When a 5-layer stack of WSe2 in AbA CaC BcB CaC AbA stacking (sites lettered from the bottom, anions in capitals) is calculated with r2SCAN+rVV10 (remark: not checked against measurements), the interlayer binding energy E_b per interface is 21.88 meV/Å².
When a 4-layer stack of MoSe2 in AbA BcB CaC AcA stacking (sites lettered from the bottom, anions in capitals) is calculated with r2SCAN+rVV10 (remark: not checked against measurements), the interlayer binding energy E_b per interface is 21.85 meV/Å², the out-of-plane potential difference (top minus bottom, in vacuum) is -98.9 mV and the 2D polarization P_z (+z upward, normal to the layers) is -0.876 pC/m.
We ran LDA on a 5-layer stack of WS2 in AbA CaC BcB CaC AbA stacking (sites lettered from the bottom, anions in capitals) (remark: not checked against measurements; the LDA lacks long-range dispersion) and found that its interlayer binding energy E_b per interface is 12.09 meV/Å².
When a 3-layer stack of MoSi2N4 in AbBcBbA BcCaCcB AbBcBbA stacking (sites lettered from the bottom, anions in capitals) is calculated with r2SCAN+rVV10 (remark: not checked against measurements), the interlayer binding energy E_b per interface is 26.75 meV/Å², the out-of-plane potential difference (top minus bottom, in vacuum) is 0.0 mV and the 2D polarization P_z (+z upward, normal to the layers) is 0.000 pC/m.
We ran r2SCAN+rVV10 on a 4-layer MoS2 nanosheet with AbA–BcB–AbA–BcB interlayer registry (sites lettered from the bottom, anions in capitals) (remark: not checked against measurements) and found that its interlayer binding energy E_b per interface is 22.05 meV/Å².
We ran rev-vdW-DF2 on antiparallel bilayer PtS2 sliding from AbC AcB to AbC BaC stacking (at -2% biaxial strain, sites lettered from the bottom, anions in capitals) (remark: not checked against measurements; sensitive to the choice of valence shells) and found that its energy per unit area required to separate the layers is 20.23 meV/Å², its sliding energy barrier is 22.27 meV per unit cell, its sliding energy barrier per unit area is 2.129 meV/Å² and its maximum interlayer shear stress is 541 MPa.
We ran optB86b-vdW on a parallel bilayer of WSi2N4 sliding from AbBcBbA BcCaCcB to AbBcBbA CaAbAaC stacking (sites lettered from the bottom, anions in capitals) (remark: not checked against measurements; sensitive to the choice of valence shells) and found that its energy per unit area required to separate the layers is 27.27 meV/Å², its sliding energy barrier is 11.82 meV per unit cell, its sliding energy barrier per unit area is 1.613 meV/Å² and its maximum interlayer shear stress is 481 MPa.
When 1L-WSe2/1L-MoSe2/1L-WSe2 (AbA CaC AbA) (sites lettered from the bottom, anions in capitals, strained to a common lattice) is calculated with LDA (remark: not checked against measurements; the LDA lacks long-range dispersion), the interlayer binding energy E_b per interface is 12.68 meV/Å².
When an antiparallel bilayer of BN sliding from Ab Ba to Ab Cb stacking (sites lettered from the bottom, anions in capitals) is calculated with rev-vdW-DF2 (remark: not checked against measurements; sensitive to the choice of valence shells), the interlayer binding energy (in Ab Ba stacking) is 19.94 meV/Å², the sliding barrier (out of Ab Ba stacking) is 5.48 meV per unit cell, the sliding barrier per area (out of Ab Ba stacking) is 1.005 meV/Å², the sliding barrier (out of Ab Cb stacking) is 1.62 meV per unit cell and the peak interlayer shear stress (out of Ab Ba stacking) is 291 MPa.
We ran optB86b-vdW on antiparallel bilayer SnS2 sliding from AbC AcB to AbC BaC stacking (at -2% biaxial strain, sites lettered from the bottom, anions in capitals) (remark: not checked against measurements; sensitive to the choice of valence shells) and found that its energy per unit area required to separate the layers is 20.09 meV/Å², its sliding energy barrier is 16.32 meV per unit cell, its sliding energy barrier per unit area is 1.458 meV/Å² and its maximum interlayer shear stress is 356 MPa.
When a bilayer of α-In2Se3-type Ga2S3 (fourfold side down) on α-In2Se3-type Ga2S3 (fourfold side up) sliding from AcBbA BaAcB to AcBbA CbBaC stacking (sites lettered from the bottom, anions in capitals) is calculated with rev-vdW-DF2 (remark: not checked against measurements; sensitive to the choice of valence shells), the interlayer binding energy (in AcBbA CbBaC stacking) is 16.02 meV/Å² and the peak interlayer shear stress (out of AcBbA CbBaC stacking) is 327 MPa.
We ran rev-vdW-DF2 on a bilayer of α-In2Se3 (fourfold side up) on α-In2Se3 (fourfold side down) sliding from AbBcA BcAaB to AbBcA CaBbC stacking (sites lettered from the bottom, anions in capitals) (remark: not checked against measurements; sensitive to the choice of valence shells) and found that its interlayer binding energy (in AbBcA BcAaB stacking) is 17.98 meV/Å² and its peak interlayer shear stress (out of AbBcA BcAaB stacking) is 458 MPa.
We ran LDA on a stack of MoS2, MoS2 and WS2 (bottom to top) in AbA BaB AcA stacking (sites lettered from the bottom, anions in capitals, strained to a common lattice) (remark: not checked against measurements; the LDA lacks long-range dispersion) and found that its interlayer binding energy E_b per interface is 12.65 meV/Å².